DFT results

With rev-vdW-DF2 with spin-orbit coupling, we obtain for a 4-layer stack of H-MoTe2 in AbA BcB CaC AbA stacking (notation starts at the bottom, capitals mark anions, charge added by symmetric dual gating, carriers thermalized at 300 K, structure kept fixed) (remark: not checked against measurements) a fraction of free carriers localised on layer 3 from the bottom at an electron concentration of 1×10¹³ cm⁻² of 0.22, a fraction of free carriers localised on layer 4 from the bottom at an electron concentration of 1×10¹³ cm⁻² of 0.07, a fraction of free carriers localised on layer 1 from the bottom at an electron concentration of 3×10¹³ cm⁻² of 0.33, a fraction of free carriers localised on layer 2 from the bottom at an electron concentration of 3×10¹³ cm⁻² of 0.32, a fraction of free carriers localised on layer 3 from the bottom at an electron concentration of 3×10¹³ cm⁻² of 0.23 and a fraction of free carriers localised on layer 4 from the bottom at an electron concentration of 3×10¹³ cm⁻² of 0.12.